DFT results

At the r2SCAN level, SnZnF$_{6}$ (space group P-31c, trigonal) shows a formation energy of -2.68 eV/atom.

At the r2SCAN level, Ca3Cd2Ga (space group P-3m1) shows a formation energy of -0.41 eV/atom.

At the r2SCAN level, In$_{3}$AgZr$_{12}$ (space group P4/mmm, tetragonal) shows a formation energy of -0.21 eV/atom.

At the r2SCAN level, NbSc$_{6}$O$_{12}$ (space group R-3, rhombohedral) shows a formation energy of -3.53 eV/atom.

At the r²SCAN+rVV10 level, C$_{2}$H$_{14}$N$_{6}$O$_{6}$P$_{2}$Zn (space group Fdd2, orthorhombic) shows a formation energy of -0.87 eV/atom.

At the r2SCAN level, Rh$_{5}$TiZr$_{6}$ (space group Immm, orthorhombic) shows a formation energy of -0.67 eV/atom.

According to r²SCAN+rVV10, C$_{13}$H$_{9}$CuN$_{3}$O$_{3}$S$_{2}$ (space group P-1, triclinic) has a formation energy of -0.13 eV/atom.

At the r²SCAN+rVV10 level, InHoSrCl$_{6}$ (space group P-31c, trigonal) shows a formation energy of -2.36 eV/atom.

At the r2SCAN level, Pd$_{2}$SrSi$_{2}$ (space group Fddd, orthorhombic) shows a formation energy of -0.69 eV/atom.

According to r2SCAN, Au$_{4}$Zr$_{3}$ (space group I4/mmm, tetragonal) has a formation energy of -0.62 eV/atom.

According to r²SCAN+rVV10, C$_{5}$H$_{11}$NO$_{2}$S (space group P2$_{1}$, monoclinic) has a formation energy of -0.38 eV/atom.

According to r2SCAN, RbAgH2 (space group I-42d) has a formation energy of -0.11 eV/atom.

According to r2SCAN, Al$_{2}$GaSc$_{6}$ (space group P4$_{2}$/mnm, tetragonal) has a formation energy of -0.37 eV/atom.

At the r2SCAN level, Ga$_{3}$Pt$_{2}$Y (space group C2/m, monoclinic) shows a formation energy of -0.91 eV/atom.

At the r²SCAN+rVV10 level, LaBa$_{4}$Se$_{5}$ (space group I4/mmm, tetragonal) shows a formation energy of -2.33 eV/atom.

According to r²SCAN+U+rVV10, MnCdI$_{4}$ (space group C2/m, monoclinic) has a formation energy of -0.78 eV/atom.